Calculated properties

* NdHf3S6 [Cmcm], (310) surface: r2SCAN+rVV10 E_vac − E_F 4.14 eV
* Li8Al16Nb5V3N32 (100) [P1, #1]: r2SCAN (remark: may be polar) specific surface energy 1.92 J m-2
* Al15Si4 [I-43d, #220]: r2SCAN average volume per atom 15.6 Å³ per atom
* CsSn3BiSb2 [Pnma, #62], temperature: 300: Boltzmann equation in PET-MAD, on a structure that the potential relaxed and DFT didn't κ_C/(κ_P + κ_C) at room temperature (phonon BTE, ML potential) 9.59 %, 4ph share of the total scattering rate of heat-carrying phonons at room temperature (phonon BTE with an ML potential) 14.5 %, MLIP-BTE mean free path Λ_50 at 50% thermal conductivity accumulation at room temperature 12.6 nm, phonon thermal conductivity along a at room temperature from the BTE with MLIP force constants 0.37 W/mK, phononic thermal conductivity κ_ph parallel to the crystallographic b axis at room temperature from the BTE with a machine learning potential (MLP) 1.49 W/mK, lattice thermal conductivity along the c axis at room temperature (BTE, MLIP) 0.28 W/mK
* SmHfZr4GeNbO16 [P1, #1]: r2SCAN LTC in the direction of easiest heat flow at room temperature from the phonon Boltzmann equation at the r2SCAN level 2.62 W/mK
* TiNb2C3 [I41/amd]: r2SCAN formation energy from the elements -0.78 eV per atom
* CsTiNbO5 [Pnma, #62]: HSE06+D3 calculated minimum direct energy gap 4.71 eV, calculated E_gap with SO coupling 4.47 eV, density 4.91 g/cm³, E_compound − E_competing phases -25 meV/atom
* Tl2SiTe3 [P21/c, #14], temperature: 600, bands: hse06, carriers: electrons, doping: 19: phonons at Γ and the response to a field (r2SCAN+rVV10) ε_s (AMSET input) 23.7, effective polar optical phonon energy ħω_po 10 meV
* FeTeSe (110) [Pmn21, #31], no spin: r2SCAN+rVV10 specific surface energy 0.92 J m-2
* Mg3BeSe4 [I-42m, #121]: HSE06 calculated minimum direct energy gap 3.79 eV
* Pd12O6BrCl11 [C2]: r2SCAN formation energy from the elements -0.60 eV per atom
* Ti3Re2FeO [Fd-3m, #227]: r2SCAN density 10.32 g/cm³, E_compound − E_competing phases 128 meV/atom, cohesive energy E_c 6.13 eV per atom, electronic DOS g(E_F) 0.58 per eV per atom